Computed values

Formula	Space group	Case	Method	Excess relaxation volume of the pair over the two separated defects combined [Å³]	Largest shift in position of any host atom [Å]	QTAIM atomic charge q(W) [e]	d_min(W-Mo) [Å]	off-centre shift of tungsten relative to its lattice site [Å]	QTAIM atomic charge q(F) [e]
Mo	Im-3m	W-F pair (W on Mo's site and F off-centre on a vacant Mo site), 108-site supercell, 3.44 Å apart, on lattice sites 2.73 Å apart, sharing no host neighbours, F beside 5 Mo	r²SCAN	-0.1	0.08	-0.12	2.72	0.01	-0.79